Computed values

With DFT-r2SCAN, we obtain for the (11-20) surface of Ga3AlP2Sb2 (space group No. 160) (d_slab = 10.2 Å) an E_vac − E_CBM of 4.22 eV.